First-principles data

Task: estimate the LDA result for W-doped rutile TiO2 (2 W on Ti sites and 1 Ti vacancy per 16 formula units) (lowest arrangement found, stress-free, space group Fmmm, the ideal rutile cell's axes a ≤ b, single domain at 0 K and fixed strain) (remark: the same calculation in r2SCAN+rVV10 missed its lab check; functionals disagree on whether it's polar; undoped rutile TiO2 comes out much too soft).
Answer: minimum principal static relative permittivity 141, second-largest eigenvalue of the total (electronic + ionic) dielectric tensor 159 and maximum principal static relative permittivity 288

Task: estimate the PBEsol result for SrO:Ba (rock salt, 4 Ba_Sr in 16 f.u.) (single quasirandom supercell, lattice fixed at its zero-stress parameters, P1 symmetry, a ≤ b ≤ c in pseudocubic notation, single-domain state at 0 K) (remark: the same calculation in r2SCAN+rVV10 missed its lab check).
Answer: minimum principal static relative permittivity 29.0, second-largest eigenvalue of the total (electronic + ionic) dielectric tensor 29.8 and maximum principal static relative permittivity 33.9

Q: What does PBEsol give for anatase TiO2 with 2 In for Ti and 1 W for Ti in 16 formula units (lowest arrangement found, stress-free, space group C2, the ideal anatase cell's axes a ≤ b, single domain at 0 K and fixed strain) (remark: the same calculation in r2SCAN+rVV10 missed its lab check; the cell is polar, so this may be a frozen ferroelectric's response)?
A: The minimum principal static relative permittivity is 24.1, the second-largest eigenvalue of the total (electronic + ionic) dielectric tensor is 54.4 and the maximum principal static relative permittivity is 58.0.

Q: What does r²SCAN+rVV10 with PBEsol's Born charges and ε∞ give for a periodic anatase TiO2/ZrO2 (100) heterostructure (3 and 1 cation planes in turn, stress-free, space group P21/m, the ideal anatase cell's axes, single domain at 0 K and fixed strain) (remark: this method missed its lab check)?
A: The minimum principal static relative permittivity is 24.3, the second-largest eigenvalue of the total (electronic + ionic) dielectric tensor is 61.1 and the maximum principal static relative permittivity is 74.8.